Relaxed structures from a DFT study of acetylacetone (enol) adsorbed on bare Ag(111)

They can include metastable forms and reference structures, such as a clean host or a free molecule. Learned potentials proposed many of the starting structures, and made any amorphous part.

A slab (Ag64C5H8O2), relaxed in r2SCAN+rVV10 with the first 32 atoms held:
79
Lattice="11.5303 0 0 -5.7651 9.9855 0 0 0 28" pbc="T T F"
Ag 0 1.664 5
Ag 2.883 1.664 5
Ag 5.765 1.664 5
Ag 8.648 1.664 5
Ag -1.441 4.161 5
Ag 1.441 4.161 5
Ag 4.324 4.161 5
Ag 7.206 4.161 5
Ag -2.883 6.657 5
Ag 0 6.657 5
Ag 2.883 6.657 5
Ag 5.765 6.657 5
Ag -4.324 9.153 5
Ag -1.441 9.153 5
Ag 1.441 9.153 5
Ag 4.324 9.153 5
Ag 1.441 0.832 7.354
Ag 4.324 0.832 7.354
Ag 7.206 0.832 7.354
Ag 10.089 0.832 7.354
Ag 0 3.329 7.354
Ag 2.883 3.329 7.354
Ag 5.765 3.329 7.354
Ag 8.648 3.329 7.354
Ag -1.441 5.825 7.354
Ag 1.441 5.825 7.354
Ag 4.324 5.825 7.354
Ag 7.206 5.825 7.354
Ag -2.883 8.321 7.354
Ag 0 8.321 7.354
Ag 2.883 8.321 7.354
Ag 5.765 8.321 7.354
Ag 2.857 0.013 9.683
Ag 5.742 0.016 9.691
Ag 8.624 0.014 9.689
Ag 11.504 0.009 9.68
Ag 1.419 2.512 9.685
Ag 4.301 2.511 9.69
Ag 7.18 2.509 9.69
Ag 10.063 2.512 9.688
Ag -0.027 5.01 9.714
Ag 2.86 5.007 9.689
Ag 5.741 5.008 9.687
Ag 8.625 5.002 9.688
Ag -1.459 7.503 9.694
Ag 1.413 7.501 9.701
Ag 4.299 7.504 9.685
Ag 7.177 7.505 9.678
Ag -0.028 1.668 12.001
Ag 2.859 1.674 12.029
Ag 5.738 1.682 12.038
Ag 8.618 1.676 12.034
Ag -1.484 4.163 12.044
Ag 1.431 4.168 12.023
Ag 4.305 4.176 12.033
Ag 7.173 4.175 12.034
Ag -2.926 6.675 11.992
Ag 2.865 6.676 12.024
Ag 5.736 6.673 12.033
Ag -4.352 9.169 12.028
Ag -1.473 9.179 12.026
Ag 1.417 9.177 12.033
Ag 4.299 9.168 12.034
Ag -0.023 6.687 12.062
H 0.682 1.78 14.601
O -0.163 6.433 14.743
H -2.468 7.489 14.735
H 0.87 5.308 14.785
O 1.142 4.327 14.916
H -3.357 5.959 15.02
C -1.207 5.797 15.054
C 0.015 3.699 15.189
C -1.182 4.38 15.229
C -2.479 6.549 15.29
C 0.16 2.248 15.446
H -2.091 3.847 15.469
H -0.803 1.764 15.587
H 0.788 2.093 16.327
H -2.548 6.787 16.356

A slab (Ag64C5H8O2), relaxed in r2SCAN+rVV10 with the first 32 atoms held:
79
Lattice="11.5303 0 0 -5.7651 9.9855 0 0 0 28" pbc="T T F"
Ag 0 1.664 5
Ag 2.883 1.664 5
Ag 5.765 1.664 5
Ag 8.648 1.664 5
Ag -1.441 4.161 5
Ag 1.441 4.161 5
Ag 4.324 4.161 5
Ag 7.206 4.161 5
Ag -2.883 6.657 5
Ag 0 6.657 5
Ag 2.883 6.657 5
Ag 5.765 6.657 5
Ag -4.324 9.153 5
Ag -1.441 9.153 5
Ag 1.441 9.153 5
Ag 4.324 9.153 5
Ag 1.441 0.832 7.354
Ag 4.324 0.832 7.354
Ag 7.206 0.832 7.354
Ag 10.089 0.832 7.354
Ag 0 3.329 7.354
Ag 2.883 3.329 7.354
Ag 5.765 3.329 7.354
Ag 8.648 3.329 7.354
Ag -1.441 5.825 7.354
Ag 1.441 5.825 7.354
Ag 4.324 5.825 7.354
Ag 7.206 5.825 7.354
Ag -2.883 8.321 7.354
Ag 0 8.321 7.354
Ag 2.883 8.321 7.354
Ag 5.765 8.321 7.354
Ag 2.863 0.015 9.688
Ag 5.739 0.015 9.688
Ag 8.627 0.017 9.68
Ag 11.503 0.017 9.679
Ag 1.417 2.509 9.687
Ag 4.3 2.512 9.69
Ag 7.183 2.51 9.689
Ag 10.064 2.51 9.685
Ag -0.024 5.005 9.689
Ag 2.859 5.005 9.69
Ag 5.74 5.005 9.691
Ag 8.623 5.011 9.701
Ag -1.47 7.503 9.714
Ag 1.417 7.5 9.685
Ag 4.3 7.504 9.684
Ag 7.186 7.497 9.695
Ag -0.028 1.681 12.033
Ag 2.855 1.685 12.034
Ag 5.74 1.683 12.035
Ag 8.623 1.678 12.034
Ag -1.466 4.165 12.024
Ag 1.42 4.168 12.033
Ag 4.296 4.175 12.038
Ag 7.174 4.169 12.033
Ag -0.01 6.661 12.022
Ag 2.863 6.672 12.029
Ag 5.728 6.671 12.027
Ag -4.359 9.181 11.994
Ag -1.463 9.188 12.043
Ag 1.425 9.175 12.002
Ag 4.297 9.169 12.029
Ag -2.919 6.662 12.062
H 1.704 8.452 14.599
O -2.761 6.902 14.74
H -4.808 8.4 14.731
H -1.278 6.554 14.779
O -0.288 6.795 14.91
H -3.911 9.918 15.044
C -2.718 8.122 15.06
C -0.291 8.082 15.195
C -1.471 8.792 15.243
C -3.997 8.861 15.298
C 1.046 8.663 15.452
H -1.451 9.844 15.491
H 0.996 9.738 15.611
H 1.496 8.178 16.322
H -4.247 8.788 16.362

A slab (Ag64C5H8O2), relaxed in r2SCAN+rVV10 with the first 32 atoms held:
79
Lattice="11.5303 0 0 -5.7651 9.9855 0 0 0 28" pbc="T T F"
Ag 0 1.664 5
Ag 2.883 1.664 5
Ag 5.765 1.664 5
Ag 8.648 1.664 5
Ag -1.441 4.161 5
Ag 1.441 4.161 5
Ag 4.324 4.161 5
Ag 7.206 4.161 5
Ag -2.883 6.657 5
Ag 0 6.657 5
Ag 2.883 6.657 5
Ag 5.765 6.657 5
Ag -4.324 9.153 5
Ag -1.441 9.153 5
Ag 1.441 9.153 5
Ag 4.324 9.153 5
Ag 1.441 0.832 7.354
Ag 4.324 0.832 7.354
Ag 7.206 0.832 7.354
Ag 10.089 0.832 7.354
Ag 0 3.329 7.354
Ag 2.883 3.329 7.354
Ag 5.765 3.329 7.354
Ag 8.648 3.329 7.354
Ag -1.441 5.825 7.354
Ag 1.441 5.825 7.354
Ag 4.324 5.825 7.354
Ag 7.206 5.825 7.354
Ag -2.883 8.321 7.354
Ag 0 8.321 7.354
Ag 2.883 8.321 7.354
Ag 5.765 8.321 7.354
Ag 2.858 0.013 9.69
Ag 5.739 0.009 9.696
Ag 8.624 0.013 9.69
Ag 11.506 0.015 9.687
Ag 1.415 2.509 9.687
Ag 4.294 2.512 9.683
Ag 7.184 2.51 9.682
Ag 10.068 2.508 9.685
Ag -0.024 5.01 9.699
Ag 2.857 5.005 9.688
Ag 5.739 5.007 9.689
Ag 8.624 5.003 9.682
Ag -1.459 7.504 9.704
Ag 1.413 7.501 9.703
Ag 4.298 7.504 9.687
Ag 7.177 7.506 9.681
Ag -0.026 1.677 12.035
Ag 2.852 1.683 12.035
Ag 5.734 1.692 12.003
Ag 8.622 1.683 12.027
Ag -1.474 4.167 12.022
Ag 1.42 4.167 12.032
Ag 4.296 4.176 12.037
Ag 7.175 4.175 12.03
Ag -2.928 6.668 11.994
Ag 2.866 6.667 12.026
Ag 5.735 6.672 12.035
Ag -4.357 9.169 12.033
Ag -1.484 9.18 12.046
Ag 1.426 9.174 12.026
Ag 4.303 9.168 12.033
Ag -0.023 6.659 12.059
H 6.338 1.55 14.609
H -2.427 5.745 14.747
O -0.152 6.863 14.757
H 0.849 8.015 14.797
O 1.094 9.004 14.927
H -3.357 7.248 15.033
C -1.213 7.471 15.066
C -1.228 8.887 15.238
C -0.05 9.601 15.197
C -2.463 6.683 15.302
C 5.822 1.071 15.45
H -2.151 9.396 15.475
H 4.846 1.531 15.583
H 6.439 1.244 16.335
H -2.526 6.443 16.369

A slab (Ag64C5H8O2), relaxed in r2SCAN+rVV10 with the first 32 atoms held:
79
Lattice="11.5303 0 0 -5.7651 9.9855 0 0 0 28" pbc="T T F"
Ag 0 1.664 5
Ag 2.883 1.664 5
Ag 5.765 1.664 5
Ag 8.648 1.664 5
Ag -1.441 4.161 5
Ag 1.441 4.161 5
Ag 4.324 4.161 5
Ag 7.206 4.161 5
Ag -2.883 6.657 5
Ag 0 6.657 5
Ag 2.883 6.657 5
Ag 5.765 6.657 5
Ag -4.324 9.153 5
Ag -1.441 9.153 5
Ag 1.441 9.153 5
Ag 4.324 9.153 5
Ag 1.441 0.832 7.354
Ag 4.324 0.832 7.354
Ag 7.206 0.832 7.354
Ag 10.089 0.832 7.354
Ag 0 3.329 7.354
Ag 2.883 3.329 7.354
Ag 5.765 3.329 7.354
Ag 8.648 3.329 7.354
Ag -1.441 5.825 7.354
Ag 1.441 5.825 7.354
Ag 4.324 5.825 7.354
Ag 7.206 5.825 7.354
Ag -2.883 8.321 7.354
Ag 0 8.321 7.354
Ag 2.883 8.321 7.354
Ag 5.765 8.321 7.354
Ag 2.853 0.017 9.68
Ag 5.744 0.016 9.681
Ag 8.628 0.013 9.685
Ag 11.505 0.014 9.687
Ag 1.416 2.511 9.686
Ag 4.299 2.512 9.689
Ag 7.184 2.51 9.682
Ag 10.066 2.511 9.69
Ag -0.024 5.012 9.703
Ag 2.859 5.008 9.688
Ag 5.737 5.011 9.683
Ag 8.626 5.012 9.696
Ag -1.463 7.497 9.704
Ag 1.414 7.502 9.699
Ag 4.3 7.505 9.687
Ag 7.183 7.504 9.691
Ag -0.023 1.676 12.033
Ag 2.855 1.683 12.034
Ag 5.738 1.685 12.03
Ag 8.618 1.677 12.028
Ag -1.467 4.164 12.027
Ag 1.424 4.17 12.026
Ag 4.297 4.177 12.036
Ag 7.168 4.174 12.003
Ag -2.926 6.682 12.047
Ag 2.867 6.673 12.033
Ag 5.734 6.675 12.034
Ag -4.354 9.175 12.033
Ag -1.473 9.187 11.994
Ag 1.42 9.178 12.022
Ag 4.299 9.17 12.036
Ag -0.011 6.675 12.058
H 7.558 3.769 14.619
H -0.764 5.237 14.803
O -0.234 6.671 14.76
H -0.331 9.199 14.776
O -1.513 4.548 14.932
H -2.106 9.298 14.993
C -1.278 7.309 15.064
C -2.588 5.265 15.192
C -2.529 6.641 15.229
C -1.192 8.784 15.3
C 7.715 4.475 15.444
H 6.84 5.112 15.547
H -3.421 7.207 15.459
H 7.846 3.875 16.349
H -1.056 8.957 16.372

A slab (Ag64C5H8O2), relaxed in rev-vdW-DF2 with the first 32 atoms held:
79
Lattice="11.6167 0 0 -5.8084 10.0604 0 0 0 28.21" pbc="T T F"
Ag 0 1.676 5.037
Ag 2.905 1.676 5.037
Ag 5.808 1.676 5.037
Ag 8.713 1.676 5.037
Ag -1.452 4.192 5.037
Ag 1.452 4.192 5.037
Ag 4.356 4.192 5.037
Ag 7.26 4.192 5.037
Ag -2.905 6.707 5.037
Ag 0 6.707 5.037
Ag 2.905 6.707 5.037
Ag 5.808 6.707 5.037
Ag -4.356 9.222 5.037
Ag -1.452 9.222 5.037
Ag 1.452 9.222 5.037
Ag 4.356 9.222 5.037
Ag 1.452 0.838 7.409
Ag 4.356 0.838 7.409
Ag 7.26 0.838 7.409
Ag 10.165 0.838 7.409
Ag 0 3.354 7.409
Ag 2.905 3.354 7.409
Ag 5.808 3.354 7.409
Ag 8.713 3.354 7.409
Ag -1.452 5.869 7.409
Ag 1.452 5.869 7.409
Ag 4.356 5.869 7.409
Ag 7.26 5.869 7.409
Ag -2.905 8.383 7.409
Ag 0 8.383 7.409
Ag 2.905 8.383 7.409
Ag 5.808 8.383 7.409
Ag 2.881 0.011 9.757
Ag 5.787 0.014 9.764
Ag 8.69 0.012 9.763
Ag 11.593 0.008 9.754
Ag 1.432 2.529 9.757
Ag 4.335 2.528 9.763
Ag 7.237 2.526 9.763
Ag 10.14 2.528 9.759
Ag -0.024 5.045 9.781
Ag 2.883 5.043 9.763
Ag 5.787 5.043 9.761
Ag 8.691 5.038 9.759
Ag -1.468 7.557 9.765
Ag 1.427 7.556 9.772
Ag 4.334 7.558 9.759
Ag 7.234 7.559 9.753
Ag -0.024 1.68 12.094
Ag 2.883 1.684 12.121
Ag 5.784 1.691 12.13
Ag 8.687 1.688 12.128
Ag -1.487 4.195 12.133
Ag 1.44 4.197 12.116
Ag 4.339 4.204 12.126
Ag 7.233 4.204 12.128
Ag -2.939 6.72 12.09
Ag 2.888 6.722 12.118
Ag 5.784 6.72 12.127
Ag -4.381 9.234 12.122
Ag -1.479 9.241 12.12
Ag 1.43 9.241 12.126
Ag 4.334 9.234 12.127
Ag -0.022 6.728 12.15
H 0.599 1.741 14.772
H 0.92 5.309 15.01
O -0.086 6.431 14.991
H -2.385 7.518 14.983
O 1.196 4.308 15.134
C -1.141 5.805 15.321
H -3.299 5.992 15.273
C 0.067 3.688 15.441
C -1.125 4.387 15.516
C -2.409 6.576 15.548
C 0.198 2.227 15.681
H -2.041 3.861 15.778
H -0.764 1.768 15.936
H 0.927 2.042 16.485
H -2.487 6.824 16.62

A slab (Ag64C5H8O2), relaxed in vdW-DF2 with the first 32 atoms held:
79
Lattice="12.2405 0 0 -6.1203 10.6006 0 0 0 29.7248" pbc="T T F"
Ag 0 1.767 5.308
Ag 3.061 1.767 5.308
Ag 6.12 1.767 5.308
Ag 9.181 1.767 5.308
Ag -1.53 4.417 5.308
Ag 1.53 4.417 5.308
Ag 4.59 4.417 5.308
Ag 7.65 4.417 5.308
Ag -3.061 7.067 5.308
Ag 0 7.067 5.308
Ag 3.061 7.067 5.308
Ag 6.12 7.067 5.308
Ag -4.59 9.717 5.308
Ag -1.53 9.717 5.308
Ag 1.53 9.717 5.308
Ag 4.59 9.717 5.308
Ag 1.53 0.883 7.807
Ag 4.59 0.883 7.807
Ag 7.65 0.883 7.807
Ag 10.71 0.883 7.807
Ag 0 3.534 7.807
Ag 3.061 3.534 7.807
Ag 6.12 3.534 7.807
Ag 9.181 3.534 7.807
Ag -1.53 6.184 7.807
Ag 1.53 6.184 7.807
Ag 4.59 6.184 7.807
Ag 7.65 6.184 7.807
Ag -3.061 8.834 7.807
Ag 0 8.834 7.807
Ag 3.061 8.834 7.807
Ag 6.12 8.834 7.807
Ag 3.052 0.004 10.286
Ag 6.114 0.007 10.293
Ag 9.173 0.005 10.293
Ag 12.232 0 10.285
Ag 1.524 2.654 10.285
Ag 4.584 2.655 10.292
Ag 7.641 2.654 10.294
Ag 10.701 2.653 10.286
Ag -0.009 5.31 10.307
Ag 3.055 5.306 10.29
Ag 6.113 5.305 10.291
Ag 9.17 5.301 10.283
Ag -1.532 7.956 10.295
Ag 1.521 7.956 10.301
Ag 4.583 7.957 10.288
Ag 7.637 7.958 10.282
Ag -0.003 1.759 12.778
Ag 3.059 1.763 12.801
Ag 6.117 1.771 12.808
Ag 9.177 1.769 12.808
Ag -1.547 4.411 12.792
Ag 1.538 4.41 12.779
Ag 4.593 4.418 12.805
Ag 7.644 4.419 12.808
Ag -3.079 7.07 12.761
Ag 0 7.083 12.819
Ag 3.067 7.072 12.792
Ag 6.116 7.07 12.807
Ag -4.594 9.719 12.805
Ag -1.538 9.727 12.798
Ag 1.53 9.728 12.803
Ag 4.589 9.72 12.806
H 0.357 2.103 15.698
H -2.991 6.919 15.658
H 1.098 5.597 15.8
O 0.007 6.894 15.813
O 1.25 4.612 15.948
C -1.025 6.315 16.26
C 0.074 4.106 16.371
C -1.042 4.896 16.531
C -2.294 7.115 16.484
H -2.069 8.18 16.497
C 0.116 2.631 16.628
H -1.955 4.438 16.885
H -0.838 2.265 17.004
H 0.908 2.397 17.345
H -2.795 6.82 17.408
